{"formula": "BaSrHgTe₃", "sg": "Pnma, #62", "xc": "hybrid DFT (HSE06)", "calculated smallest direct band-gap energy Eg,dir [eV]": 1.68}
{"formula": "MgO: MgO with 4 H added and 1 Mg removed, in charge state +2, structure 9e74d9", "xc": "Our DFT code (PBEsol)", "total energy change from the initial state [eV]": -1.36}
{"formula": "LaRh2Si2", "sg": "I4/mmm", "case": "(103) surface", "xc": "DFT (r2SCAN)", "work function Φ [eV]": 3.66}
{"formula": "4H-SiC:Ga ([Ga] = 10^18.05 cm⁻³, growth temperature 1400 °C, anion share 1)", "xc": "VASP (PBEsol)", "remark": "an upper limit", "base-10 logarithm of the compensating charge per cubic centimeter": 12}
{"formula": "Tl3PaS4", "sg": "I-43m", "case": "(100) surface", "xc": "HSE06, with the vacuum from r2SCAN+rVV10", "ionisation energy (IE) of the most stable crystal face calculated with HSE06 [eV]": 6.10, "HSE06 electron affinity [eV]": 4.52}
{"formula": "CsScF₃", "sg": "R3̄m, #166", "case": "(101̄1)-oriented surface", "xc": "r2SCAN+rVV10", "specific surface energy [J m-2]": 0.29}
{"formula": "BiSCl", "sg": "P3̄m1, #164", "xc": "r2SCAN+rVV10", "net spin moment [μB/atom]": 0.00}
{"formula": "MgZrAs2", "sg": "I41/amd", "xc": "DFT (r2SCAN)", "cell volume per atom [Å³/atom]": 20.8}
{"formula": "Y₅Pb₃", "sg": "P6₃/mcm, #193", "xc": "DFT (PBE)", "cell volume per atom [Å³/atom]": 29.7}
{"formula": "SiO2: α-quartz with 1 N and 1 O added, structure 6d161e", "xc": "Our DFT code (PBEsol)", "total energy change from the initial state [eV]": -0.69}
{"formula": "Pt₈Si₃", "sg": "I4/mcm, #140", "xc": "DFT (r2SCAN)", "cell volume per atom [Å³/atom]": 14.8}
{"formula": "Ba₃Y₂O₅Se", "sg": "P4/mmm, #123", "xc": "hybrid DFT (HSE06)", "calculated energy gap [eV]": 3.71}